Formula & Space group & Case & Theory & Remark & Result \\
\hline
Li5ScCl8 & Cmmm & - & r²SCAN & - & density 2.19 g/cm^3; formation energy with respect to competing phases 3 meV atom⁻¹; E$_{coh}$ 3.77 eV atom⁻¹ \\
Cd$_3$La$_2$O$_{12}$Sn$_3$ & #2 & start: r²SCAN & G0W0 from r2SCAN & - & lowest direct QP gap from one-shot GW starting from r2SCAN 3.01 eV; ΔE$_g$ (direct minus fundamental, G0W0 from r²SCAN) 0.00 eV \\
Al$_2$BaCeO$_6$ & #123 & - & r2SCAN, harmonic & - & r2SCAN-calculated lowest optical vibrational frequency at Γ (minus sign for imaginary modes) 36 cm⁻¹; highest q = 0 phonon frequency from the analytic part of the r2SCAN dynamical matrix 720 cm⁻¹; r2SCAN frequency of the softest cell-doubling mode (imaginary shown as negative) -83 cm⁻¹; softest unstable phonon frequency calculated with the r2SCAN functional (negative, or 0 if there is none) -83 cm⁻¹; ω$_{max}$ (r2SCAN) 801 cm⁻¹ \\
BrITe & #14 & - & optB86b-vdW & - & E$_{form}$ -0.07 eV atom⁻¹ \\
S$_3$Sr & #41 & - & r²SCAN & - & E$_{form}$ -1.21 eV atom⁻¹ \\
V2Ru & P-3m1 & - & r²SCAN & - & E$_{form}$ -0.28 eV atom⁻¹ \\
CKNSe & #160 & - & r2SCAN+rVV10 & - & lowest optical phonon frequency ω$_{opt}$(Γ) 61 cm⁻¹; highest Γ-point phonon frequency including LO–TO splitting 2135 cm⁻¹ \\
Br$_9$OP & #11 & - & HSE06 & - & calculated E$_{gap}$ 2.76 eV \\
Rh$_3$Sn & #221 & - & r²SCAN & - & E$_{form}$ -0.24 eV atom⁻¹ \\
Ag$_3$KSe$_2$ & #164 & - & r²SCAN & - & density 4.84 g/cm^3; formation energy with respect to competing phases 32 meV atom⁻¹; E$_{coh}$ 2.90 eV atom⁻¹ \\
Br$_2$Cs$_3$GeI$_3$ & #25 & - & r2SCAN+rVV10 & - & total magnetic moment per atom 0.00 μB per atom \\
ilmenite CdSnO3 & R-3 & - & r2SCAN+rVV10 with independent particles and r2SCAN+rVV10's gap & - & ε$_∞$ (IPA) 4.35; difference in optical absorption threshold between polarizations 0.14 eV \\
AlCa$_2$Pt$_2$ & #71 & - & r²SCAN & - & E$_{form}$ -1.07 eV atom⁻¹ \\
K2Li2Be3F10 & P2/c & - & r2SCAN+rVV10 & - & E$_{form}$ -3.36 eV atom⁻¹ \\
2H-LiNbSe$_2$ & - & - & r²SCAN & - & r2SCAN electronic dielectric constant 12.73 \\
H$_2$InY$_2$ & #139 & - & r²SCAN & - & total magnetic moment per atom 0.00 μB per atom \\
AsLiSr & #62 & - & a calculation of effective masses (r2SCAN on HSE06's structure, without spin-orbit coupling) & - & average hole effective mass 0.51 mₑ; DOS effective mass of electrons m$_{de}$ 0.66 mₑ; lightest principal electron mass 0.24 mₑ; m*$_e$ along the heaviest axis 1.30 mₑ; energy separation to the next conduction band at the CBM 0.47 eV; hole DOS mass 0.58 mₑ \\
Fe$_2$LiP$_{12}$Rh$_2$ & #12 & - & r²SCAN & - & E$_{form}$ -0.54 eV atom⁻¹ \\
BCaNaO$_3$ & #12 & - & r²SCAN & without LO-TO splitting & highest phonon wavenumber at q = 0 (without LO–TO splitting) 1253 cm⁻¹ \\
Ac3Ga & Cmcm & - & PBE & - & E$_{form}$ -0.21 eV atom⁻¹ \\
CuHfS$_3$Tl & #63 & - & r²SCAN & - & r2SCAN electronic dielectric constant 8.73 \\
ClINbS$_2$ & #2 & - & HSE06 & - & calculated smallest valence-to-conduction band separation at the same k-point 2.48 eV \\
monoclinic Cu$_2$GeS$_3$ & - & - & r2SCAN+rVV10 & - & total magnetic moment per atom 0.00 μB per atom \\
Gd$_2$H$_4$S & #166 & - & r²SCAN & - & total magnetic moment per atom 0.00 μB per atom \\